Calculations on As2 O8 Pb3 in #14 with HSE06 yield a computed band gap of 4.69 eV.

With r2SCAN, we obtain for C3 O4 Ti6 in #166 a computed band gap of 0.00 eV.

Calculations on Ba2PaSbO6 in R3 with HSE06 yield a computed band gap of 3.47 eV.

With r2SCAN, we obtain for Hf3 Os1 Sb2 Sc3 in #189 a computed band gap of 0.00 eV.

With r2SCAN+rVV10, we obtain for KP8 in P2/c a computed band gap of 1.67 eV.

Calculations on As1 Cl1 Cu1 in #164 with HSE06 yield a computed band gap of 0.93 eV.

Calculations on Ca1 Cl6 K2 Sn1 in #225 with r2SCAN+rVV10 yield a computed band gap of 3.76 eV.

With HSE06, we obtain for TlGeSbTe3 in P3m1 a computed band gap of 0.57 eV.

With HSE06, we obtain for Sm2Hf2O7 in Fd-3m (remark: 4f levels left out) a computed band gap of 5.22 eV.

With r2SCAN+rVV10, we obtain for AgTiI5 in I-4 a computed band gap of 1.08 eV.

Calculations on MgZn5O6 in Cm with HSE06 yield a computed band gap of 2.81 eV.

Calculations on Bi1 Pd1 Rb1 in #198 with r2SCAN+rVV10 yield a computed band gap of 0.00 eV.

With HSE06, we obtain for K2Li2TiSe4 in P2/c a computed band gap of 3.17 eV.

Calculations on Cl2 S1 Ta1 in #12 with HSE06 yield a computed band gap of 0.43 eV.

In the lab, TiS2 (P-3m1) shows a band gap of 0.3 eV (CdI2 type, single crystal). With HSE06, we obtain for TiS2 in P-3m1 a computed band gap of 0.71 eV.

With r2SCAN, we obtain for ordered LiHg₀.₅Cd₀.₅ in #225 a computed band gap of 0.00 eV.